amorphous InGaZnO4 of low density (4.75 g/cm³), O atom (bonded to 2 Ga and 1 Zn; 2.55 Å from the defect) at an O vacancy holding two H (charge 0; as two H on metals; the missing O was bonded to 2 In, 1 Ga and 1 Zn; nearest metals In at 2.0 Å, Ga at 2.3 Å, In at 2.5 Å, Zn at 2.5 Å and Zn at 3.4 Å)
functional: LAK on r2SCAN geometries
remark: such values missed their lab check; a learned potential made the glass
C_Q(¹⁷O): 4.69 MHz

amorphous In-Ga-Zn oxide (In:Ga:Zn = 5:1:6), O atom (of a hydroxyl; neighbours Zn at 2.03 Å (which has 6 O), In at 2.16 Å (5 O); H at 0.968 Å; 0.97 Å from the defect) at interstitial H (charge -1; as a hydroxyl; nearest metals Zn at 2.5 Å, In at 2.6 Å, In at 2.6 Å, Ga at 2.7 Å and Zn at 2.9 Å)
functional: r2SCAN
remark: such values missed their lab check; a learned potential made the glass; it may ionize in a larger cell; metals trap two of the electrons, and in HSE06 such forms are almost never as stable as charge +1
C_Q(¹⁷O): -6.66 MHz
EFG asymmetry parameter η: 0.43